First-principles data

At the HSE06 level, C_O-H complex near the a-HfO₂/a-InGaZnO₄ interface (depth in a-InGaZnO₄ = 3.1 Å, relative to interface 1) (remark: one site in one model; the passivant doesn't stay bonded at the defect; its depth differs with its charge; this method missed its lab check) shows an isotropic C-13 HFC of the atom with the most spin, q = +6 of 493.4 MHz.

According to HSE06, a vacancy on the Si site near the SiO₂-on-4H-SiC(11-20) interface (interface 1, 6.8 Å deep in SiC (4H polytype), site with C coordination number 4) (remark: one site in one model; this method missed its lab check) has an isotropic C-13 HFC of the atom with the most spin, q = -2 of 66.4 MHz.

According to HSE06, the C interstitial near the Al₂O₃/4H-SiC(0001) interface (C-face (000-1) 4H-SiC/a-Al₂O₃ interface 2, 0.5 Å on the Al₂O₃ side, bonded to 1 C + 3 Si in the +2 state and to 2 Al + 1 C + 1 Si in the -4 state) (remark: one site in one model; involves a charge that breaks a bond of the interface's own; this method missed its lab check) has an isotropic C-13 HFC of the atom with the most spin, q = -1 of 104.1 MHz.

According to HSE06, C on O's site with added H near the interface of amorphous SiO2 on β-Ga2O3(-201) (3.2 Å into the β-Ga2O3 from interface 1) (remark: one site in one model; this method missed its lab check) has an isotropic C-13 HFC of the atom with the most spin, q = +2 of 42.6 MHz.